According to rSCAN, RuPd intermetallic (P4/mmm) (remark: doubtful: it includes the strain energy of another functional's geometry) has a mixing energy relative to Pd and Ru in the Fm$\bar{3}$m structure of 222.9 meV/atom.